DFT results

single Zr adatom at a close-packed step of Ni(100)
functional: transition-state theory on RPBE
remark: the same calculation in r2SCAN+rVV10 missed its lab check on barriers; the adatom is metastable, as it's lower once it enters or rearranges the surface
k_hop,down per path (T = 25 °C): 5.9e-10 s⁻¹
k_hop,down per path (T = 100 °C): 1.2e-05 s⁻¹
k_hop,down per path (T = 250 °C): 1.0 s⁻¹
k_hop,down per path (T = 400 °C): 560 s⁻¹

a single Al adatom at an A step (with a square microfacet) of Au(111)
functional: transition-state theory on r2SCAN+rVV10
remark: this method missed its lab check on barriers; the adatom is metastable, as it's lower once it enters or rearranges the surface; only a scale, as the barrier is under 3 kT
k_hop,down per path (T = 250 °C): 1.8e+11 s⁻¹
k_hop,down per path (T = 400 °C): 3.5e+11 s⁻¹

isolated Rh adatom at the A-type step (square microfacet) of Re(0001)
functional: transition-state theory on PBEsol with r2SCAN+rVV10's prefactor
remark: the same calculation in r2SCAN+rVV10 missed its lab check on barriers
k_hop,down per path (T = 25 °C): 0.0018 s⁻¹
k_hop,down per path (T = 100 °C): 2.1 s⁻¹
k_hop,down per path (T = 250 °C): 6700 s⁻¹
k_hop,down per path (T = 400 °C): 590000 s⁻¹

single Cr adatom at a close-packed step of Rh(100)
functional: transition-state theory on r2SCAN+rVV10 with PBEsol's prefactor
remark: this method missed its lab check on barriers; the program warned about an electronic state; functionals disagree on its spin; the slab's magnetism may be an artefact
k_hop,down per path (T = 25 °C): 1.5e-05 s⁻¹
k_hop,down per path (T = 100 °C): 0.050 s⁻¹
k_hop,down per path (T = 250 °C): 490 s⁻¹
k_hop,down per path (T = 400 °C): 81000 s⁻¹

single Mg atom adsorbed at the B step edge (triangular microfacet) of Al(111)
functional: transition-state theory on r2SCAN+rVV10
remark: this method missed its lab check on barriers
k_hop,down per path (T = 25 °C): 4.6e+09 s⁻¹
k_hop,down per path (T = 100 °C): 1.5e+10 s⁻¹
k_hop,down per path (T = 250 °C): 6e+10 s⁻¹

a single Al adatom at a B step (with a triangular microfacet) of Ru(0001)
functional: transition-state theory on PBEsol
remark: the same calculation in r2SCAN+rVV10 missed its lab check on barriers
k_hop,down per path (T = 25 °C): 49 s⁻¹
k_hop,down per path (T = 100 °C): 7600 s⁻¹
k_hop,down per path (T = 250 °C): 2.4e+06 s⁻¹
k_hop,down per path (T = 400 °C): 5.8e+07 s⁻¹

a single W adatom at an A step (with a square microfacet) of Os(0001)
functional: transition-state theory on RPBE with r2SCAN+rVV10's prefactor
remark: the same calculation in r2SCAN+rVV10 missed its lab check on barriers
k_hop,down per path (T = 25 °C): 7.4e-09 s⁻¹
k_hop,down per path (T = 100 °C): 0.00010 s⁻¹
k_hop,down per path (T = 250 °C): 5.7 s⁻¹
k_hop,down per path (T = 400 °C): 2400 s⁻¹

a single Mg adatom at a close-packed step of Nb(110)
functional: transition-state theory on RPBE with PBEsol's prefactor
remark: the same calculation in r2SCAN+rVV10 missed its lab check on barriers; the slab's magnetism may be an artefact
k_hop,down per path (T = 25 °C): 55000 s⁻¹
k_hop,down per path (T = 100 °C): 1.9e+06 s⁻¹
k_hop,down per path (T = 250 °C): 1.1e+08 s⁻¹
k_hop,down per path (T = 400 °C): 1.1e+09 s⁻¹

single Ni atom adsorbed at the B step edge (triangular microfacet) of Mg(0001)
functional: transition-state theory on RPBE with r2SCAN+rVV10's prefactor
remark: the same calculation in r2SCAN+rVV10 missed its lab check on barriers; the adatom is metastable, as it's lower once it enters or rearranges the surface
k_hop,down per path (T = 25 °C): 68 s⁻¹
k_hop,down per path (T = 100 °C): 9600 s⁻¹
k_hop,down per path (T = 250 °C): 2.8e+06 s⁻¹
k_hop,down per path (T = 400 °C): 6.3e+07 s⁻¹

a single Zn adatom at a close-packed step of Ir(100)
functional: transition-state theory on r2SCAN+rVV10
remark: this method missed its lab check on barriers
k_hop,down per path (T = 25 °C): 0.00014 s⁻¹
k_hop,down per path (T = 100 °C): 0.30 s⁻¹
k_hop,down per path (T = 250 °C): 1800 s⁻¹
k_hop,down per path (T = 400 °C): 230000 s⁻¹